DFT results

According to r2SCAN, CuAgC4N6 [Amm2] (+2% biaxial strain in the (001) plane) has a mean atomic volume of 14.1 Å³ per atom.

At the r²SCAN+rVV10 level, C14H12N2O4 [P-1] (remark: doubtful: the cell may not be fully relaxed) shows an electron effective mass m* of 2.85 m_e.

According to PBEsol, AsGa3In3N5 [Pm] (remark: doubtful: the gap is so narrow that the bands may be inverted) has an electron effective mass m* of 0.05 m_e.

According to r2SCAN, Au2Co2O6Te [C2/m] has a largest local spin magnetic moment μ_spin of 2.668 μ_B.

At the r2SCAN level, AgCdNaSSe [P3m1] (-1.5% uniaxial strain along [1-100]) (remark: doubtful: the gap is so narrow that the bands may be crossed or inverted) shows a calculated min. direct gap of 0.146 eV.

According to PBEsol, CdGeRb2Te4 [I-42m] has an elastic stiffness c33 of 47.45 GPa, an elastic stiffness c44 of 5.54 GPa, a Poisson's ratio (Voigt–Reuss–Hill average) of 0.300, a vL (polycrystal) of 2.362 km s⁻¹, a transverse wave speed cT in a polycrystalline solid of 1.262 km s⁻¹ and a Debye temperature ΘD from the average sound velocity of 129.5 K.

At the HSE06 level, Hg3STe3Zn [R3m] (+3.6% shear strain between [11-20] and [0001]) shows an average nearest-neighbor distance ⟨dNN⟩ of 2.593 angstrom, a minimum first-shell distance around Hg of 2.619 angstrom and a maximum distance from Hg to its first-shell neighbors of 2.909 angstrom.

According to SevenNet-0 (machine-learned potential), SrSi2-type BaSi2 (-1.5% biaxial strain in the (001) plane) has a strain energy of 0.281 meV per atom and an average in-plane stress (tensile positive) of -0.181 GPa.

According to WC, MgP2Tl2 [P63/mmc] has an electronic density of states near the Fermi level (within about 0.2 eV) of 0.229 states/eV per atom.

At the r2SCAN level, OSSr [Imm2] (on the lattice of CaSO) shows a calculated min. direct gap of 1.843 eV.

According to LAK, Ag3As2CsRb2 [R-3m] has an electron effective mass m* of 0.36 m_e.

According to PBEsol, CaLa2ZrO6 [R3] has a mean atomic volume of 14.8 Å³ per atom.

At the r2SCAN level, C2GaSiZr4 [P-6m2] (+1.2% biaxial strain in the (10-10) plane) shows a length of lattice vector c of 13.98 angstrom, a mass density of 5.980 g cm⁻³, an average nearest-neighbor distance ⟨dNN⟩ of 2.457 angstrom, a minimum first-shell distance around Zr of 2.290 angstrom, a maximum distance from Zr to its first-shell neighbors of 2.332 angstrom and a strain perpendicular to the (10-10) plane of -0.713 %.

At the PBEsol level, Ag2AsO6P [C2/m] shows an electron effective mass m* of 0.41 m_e.

At the PBEsol level, AgCu2 [I4/mmm] shows a mean atomic volume of 13.2 Å³ per atom.

At the HSE06 level, Au2GeMnSe4 [I-42m] shows a calculated Eg of 0.00 eV.